formula, symmetry, functional, compression modulus [GPa]
orthorhombic ZrMnIr, Cmcm, r²SCAN, 174
orthorhombic LiBaGe2, Pnma, r²SCAN+rVV10, 41
trigonal TiV3C2As2, P3m1, r²SCAN, 207
trigonal SrFe2O6, P-31m, r²SCAN+U, 109
monoclinic Mn3Au11, C2/m, r²SCAN, 142
rhombohedral CsUF6, R-3, r²SCAN+rVV10, 20
monoclinic Cu2ZnSiTe2S2, C2, r²SCAN+rVV10, 73
orthorhombic NaZn2F5, Cmcm, r²SCAN+rVV10, 72
triclinic In2O(PO4), P-1, r²SCAN, 98
RbC3O3, C2/m, r²SCAN, 25
orthorhombic ZnAlON, Pca21, r²SCAN, 177
trigonal Sc2CrF9, P-3m1, r²SCAN, 106
K2CaPbO4, P2/m, r²SCAN+rVV10, 82
CaZr3O, Cmcm, r²SCAN, 65
monoclinic MgInF5, C2/c, r²SCAN+rVV10, 95
tetragonal Sr4Nb3O10, I4/mmm, r²SCAN+rVV10, 168